First-principles data

tetragonal Ba₃Sn₂TiO₉ [P4/mmm, tetragonal], (100)-plane biaxial strain: -1.6%
functional: DFT (PBEsol)
me*: 0.27 m_e

tetragonal InGa₂N₃ [I4̄m2, tetragonal]
functional: DFT (r2SCAN)
me*: 0.11 m_e

monoclinic MgZn₆O₇ [C2/m, monoclinic], [010] axis strained by +2.4%, remaining dimensions unchanged
functional: DFT (r2SCAN)
me*: 0.23 m_e

monoclinic ZnTiTeO₆ [Cm, monoclinic]
functional: DFT (LDA)
me*: 0.50 m_e